{"compound": "YPd5Al2", "space_group": "I4/mmm", "method": "DFT (r2SCAN)", "magnetic moment per atom [μB per atom]": 0.00}
{"compound": "Hf2IrPt5", "space_group": "P-62m, hexagonal", "method": "DFT (r2SCAN)", "magnetic moment per atom [μB per atom]": 0.00}
{"compound": "beta-Li3TaO4", "method": "DFT (r2SCAN)", "magnetic moment per atom [μB per atom]": 0.00}
{"compound": "TaMo3S6", "space_group": "Pm, monoclinic", "method": "DFT (r2SCAN)", "magnetic moment per atom [μB per atom]": 0.00}
{"compound": "Ca2ZrS4", "space_group": "Cmmm, orthorhombic", "method": "DFT (r2SCAN)", "magnetic moment per atom [μB per atom]": 0.00}
{"compound": "Lu2Os", "space_group": "I4/mcm, tetragonal", "method": "DFT-PBE", "magnetic moment per atom [μB per atom]": 0.00}
{"compound": "NiScThN3", "space_group": "Imm2", "method": "r2SCAN+rVV10", "magnetic moment per atom [μB per atom]": 0.00}
{"compound": "ZrCuAl2", "space_group": "P4/mmm, tetragonal", "method": "DFT (r2SCAN)", "magnetic moment per atom [μB per atom]": 0.00}